| Compound | Symmetry | Case | Functional | Remark | Formation energy E_f [eV] |
|---|---|---|---|---|---|
| Sc4IrNi2Zn | R-3m | neutral Zn-on-Ir antisite, 32-atom cell, from the pure elements | PET-OMat-S (machine-learned potential) | - | 1.61 |
| infinite-layer barium cuprate | - | neutral O vacancy (V_O), 32-atom cell, chemical potentials of the pure elements | r2SCAN meta-GGA | - | 2.14 |
| Ti₄V₉ | R-3m | neutral Ti vacancy (Vac_Ti) (16-fold site), 52-atom simulation cell, Ti-rich chemical potentials | MACE-MPA-0 (machine-learned potential) | - | 3.64 |
| La₂PtZn₃Ga₄ | P-4m2 | neutral Zn interstitial (Znᵢ), 30-atom cell, chemical potentials of the pure elements | GGA-PBEsol | - | 1.63 |
| Zn₄STe₃ | P1 | neutral S vacancy (V_S), 32-atom cell, chemical potentials of the pure elements | HSE06 hybrid DFT | - | 3.50 |
| ZrNiSi | Pnma | neutral Ni interstitial (Niᵢ), 24-atom cell, chemical potentials of the pure elements | r²SCAN+rVV10 | - | 2.32 |
| La₃ScO₆ | Amm2 | neutral La vacancy (V_La) (site 2 of 2), 30-atom cell, chemical potentials of the pure elements | AM05 | doubtful: it includes the strain energy of another functional's geometry | 12.98 |
| Ta₃Nb₂Au | P4/mmm | neutral interstitial He (Heᵢ), 24-atom cell, chemical potentials of the pure elements | r²SCAN+SOC | doubtful: it includes the strain energy of another functional's geometry | 3.22 |